Simulation summary

At the r²SCAN ΔSCF on r²SCAN+rVV10 geometries level, a surface Y atom (bonded to 5 O, and to O of the adsorbate; 0.8 Å below the adsorbate-free surface's top heavy atom; one of 2 alike) beside reacted EtOH (split into C2H5O (on Y) and H (on O)) on bare bixbyite Y2O3(111) (coverage 0.52 per nm²) (remark: its lab check passed, but had no case like this; its calibration, in a metal, may not carry over; other products may be lower; less sure for a transition metal in a compound) shows a binding energy Eb of the yttrium 3d5/2 level with respect to the vacuum level of the surface without adsorbates (calibrated to one measured line) of 161.06 eV.